Computed values

According to rVV10, an isolated sheet of HfSeTe (Pm, No. 6) (1 layer) has a cleavage energy of 0.40 J m-2.
At the HSE06+D3 level, an isolated sheet of zirconium selenide (ZrSe2) (R-3m, No. 166) (1 layer) shows a cleavage energy of 0.22 J m-2.
At the r²SCAN+D3(BJ) level, an isolated sheet of hafnium selenide (HfSe2) (R-3m, No. 166) (4 layers) shows a cleavage energy of 0.34 J m-2.
At the rVV10 level, an isolated sheet of tungsten rhenium sulfide (WReS4) (Pmmn, No. 59) (2 layers) shows a cleavage energy of 0.52 J m-2.
According to r²SCAN+D3(BJ), an isolated sheet of SnTeS4 (C2/m, No. 12) (5 layers) has a cleavage energy of 0.31 J m-2.
According to rVV10, a sheet of AsP3 (Pm) (2 layers) has a cleavage energy of 0.38 J m-2.
According to rVV10, an isolated sheet of tungsten vanadium selenide (WV3Se8) (Cm, No. 8) (1 layer) has a cleavage energy of 0.47 J m-2.
According to rVV10, a sheet of WSeTe (C2/m) (4 layers) has a cleavage energy of 0.44 J m-2.
At the r²SCAN+rVV10 level, an isolated sheet of thallium copper sulfide (TlCuS) (P4/nmm, No. 129) (2 layers) shows a cleavage energy of 0.47 J m-2.
At the r²SCAN+D3(BJ) level, a sheet of Sb6SSe3Te5 (Cm) (2 layers) shows a cleavage energy of 0.31 J m-2.
At the rVV10 level, an isolated sheet of indium selenide (InSe2) (C2/m, No. 12) (2 layers) shows a cleavage energy of 0.41 J m-2.
At the r²SCAN+D3(BJ) level, an isolated sheet of Ac2SiBr2 (P-3m1, No. 164) (3 layers) shows a cleavage energy of 0.20 J m-2.
At the r²SCAN+D3(BJ) level, a sheet of NbS2 (R-3m) (2 layers) shows a cleavage energy of 0.45 J m-2.
At the rVV10 level, an isolated sheet of CdSbI (P21/m, No. 11) (2 layers) shows a cleavage energy of 0.27 J m-2.
At the rVV10 level, a sheet of HfTeSe4 (C2/m) (2 layers) shows a cleavage energy of 0.40 J m-2.
At the HSE06+D3 level, an isolated sheet of RhTeBr (C2/m, No. 12) (2 layers) shows a cleavage energy of 0.26 J m-2.